Q: What does RPBE-D3//r2SCAN+rVV10 give for Ti(OiPr)4 adsorbed on bare monoclinic HfO2(-111) (coverage 0.57 × 10¹⁴ cm⁻², molecular state) (remark: not checked against measurements)?
A: The energy of adsorption, negative when adsorption is favorable is -2.91 eV.

Q: What does rev-vdW-DF2//r2SCAN+rVV10 give for PO(OMe)3 adsorbed on α-cristobalite SiO2(101) with 4.9 single silanols per nm² (coverage 0.61 per nm², intact) (remark: the same calculation in r2SCAN+rVV10 missed its lab check)?
A: The energy of adsorption, negative when adsorption is favorable is -0.96 eV.

Task: estimate the ωB97M-V//r2SCAN+rVV10 result for SiH2Cl2 adsorbed on Si(111), with one CH3 on each top Si atom (coverage 0.87 per nm², intact) (remark: not checked against measurements).
Answer: energy of adsorption, negative when adsorption is favorable -0.30 eV

Q: What does r2SCAN+rVV10 give for AsEt3 adsorbed on hydroxylated α-Al2O3(0001), with 15.3 bridging OH per nm² (coverage 0.73 × 10¹⁴ cm⁻², molecular state) (remark: not checked against measurements)?
A: The energy of adsorption, negative when adsorption is favorable is -0.72 eV.

Q: What does vdW-DF2 give for trimethyl(pyrrolidino)silane adsorbed on Ru(0001), with a quarter layer of O in hcp hollows (2×2) (coverage 0.99 per nm², intact) (remark: not checked against measurements)?
A: The energy of adsorption, negative when adsorption is favorable is -0.97 eV.

Task: estimate the optB88-vdW//rev-vdW-DF2 result for BH2Cl adsorbed on Mo(110) (remark: the same calculation in rev-vdW-DF2 missed its lab check).
Answer: E_ad (negative = bound) -2.60 eV and ΔE_f (vs. BH3(g), HCl(g), H2(g)) -3.56 eV

Task: estimate the ωB97M-V//r2SCAN+rVV10 result for Hf(OiPr)4 adsorbed on hydroxylated anatase TiO2(001), with 4.7 terminal OH per nm² (coverage 0.39 per nm², intact) (remark: not checked against measurements; distant slab atoms move, so it may depend on the cell's size; the real surface's reconstruction is left out; counts from the monomer, though the vapour can be largely dimers).
Answer: energy of adsorption, negative when adsorption is favorable -3.20 eV